Calculations on Tl₃SCl in #12 with DFT (LDA) yield a calculated HOMO-LUMO energy gap ΔEHL of 0.143 eV.